First-principles data

At the r²SCANh level, CsNaSn2O3 in C2 shows a theoretical minimum direct band gap of 2.607 eV.
According to DFT (PBEsol), RbHS (rubidium bisulfide) in I4/m (keeping the CsHS lattice) has a frequency of the lowest Γ-point optical mode (negative values denote imaginary frequencies) of 26.55 1/cm, an average ε∞ of 3.288, a zero-frequency electronic refractive index (directional average) of 1.813 and an optical anisotropy Δn (ne − no) of -0.058.
At the DFT (PBEsol) level, CaIr3B in Pm-3m shows a compression modulus of 217 GPa.
At the hybrid DFT (HSE06) level, AgTlTe2 in C2/m shows a DOS near EF (about ±0.4 eV) of 0.558 states/eV per atom.